Computed values

In the lab, TiO2 (P42/mnm) shows a formation enthalpy of -945 kJ/mol (rutile, 298 K). With DFT-PBEsol, we obtain for rutile (titania) (remark: doubtful: it includes the strain energy of another functional's geometry) an energy of formation of -3.08 eV per atom.
With DFT-PBEsol, we obtain for GeZnTe2 [I4/mcm] an energy of formation of 0.12 eV per atom.
With DFT-PBEsol, we obtain for MgCo6Ga6 [P6/mmm] an energy of formation of -0.21 eV per atom.
Calculations on BaZnGeSb2 [P-6m2] with DFT (LDA) yield an energy of formation of -0.23 eV per atom.
With r2SCAN+SOC, we obtain for MoW3 [Ama2] (remark: doubtful: it includes the strain energy of another functional's geometry) an energy of formation of 0.11 eV per atom.
With PBE+D3(BJ), we obtain for Sb2Si3O9 [P63/m] an energy of formation of -2.32 eV per atom.
With DFT-PBEsol, we obtain for Hg4S2SeTe [P1] (P1-type order, 50% pairs of dissimilar atoms) an energy of formation of -0.15 eV per atom.
Calculations on NiRhAl2 [P4/mmm] with SevenNet-0 (machine-learned potential) yield an energy of formation of -0.88 eV per atom.
Calculations on PbSnZnSe3 [P3m1] with DFT-PBEsol (remark: doubtful: it includes the strain energy of another functional's geometry) yield an energy of formation of -0.42 eV per atom.
Calculations on Fe2RuNi [P4/mmm] with PET-OMat-S (machine-learned potential) (remark: not the ground state) yield an energy of formation of 0.12 eV per atom.
With DFT-PBE, we obtain for LuYCo8B8 [P-4m2] an energy of formation of -0.52 eV per atom.
Calculations on SrCaTi2O6 [Imm2] with DFT-PBE (remark: doubtful: it includes the strain energy of another functional's geometry) yield an energy of formation of -3.10 eV per atom.
With DFT-PBE, we obtain for KScHf2O6 [P4/mmm] an energy of formation of -2.91 eV per atom.
With DFT-PBEsol, we obtain for Ta3VO10 [Amm2] an energy of formation of -2.65 eV per atom.
With DFT (LDA), we obtain for Nb3CN2 [R32] an energy of formation of -1.16 eV per atom.
With r2SCAN+rVV10, we obtain for lead metaantimonate [R3] an energy of formation of -1.33 eV per atom.